Computed values

Calculations on one impact of a neutral 35 eV Ar atom on bare TiN(100) (incident along the normal, aimed at a point 0.1 Å from the middle of the widest gap between the top atoms, on a line that passes 1.40 Å from N at the top and 1.58 Å from N at the top, slab at 0 K) with r²SCAN molecular dynamics (remark: not checked against measurements; one trajectory, not a mean) yield a number of the slab's bonds left broken of 0.00.